DFT results

formula	system	method	remark	log10 θ_eq of the intact molecule at 250 °C, neglecting reactions
amorphous SiO2 surface with an OH density of 4.1 nm⁻²	bis(ethylbenzene)molybdenum adsorbed on a full inhibitor layer of acetic acid (bound by AcOH + OH* → C2H3O2* + H2O; 3.4 per nm²), 1.45 nm² cell, gas at 10 Pa	transition-state theory on rev-vdW-DF2//r²SCAN+rVV10	not checked against measurements; one patch of a glass that a learned potential made; the slab has a lower form; with estimated vibrations	-10.0
clean tungsten (110) surface	isopropoxodimethylaluminium adsorbed on a full inhibitor layer of (dimethylamino)trimethylsilane (bound by SiMe3(NMe2) → SiC5H14N* + ½ H2; 2.0 per nm²), 1.48 nm² cell, gas at 10 Pa	transition-state theory on r²SCAN+rVV10	not checked against measurements; with estimated vibrations	-8.7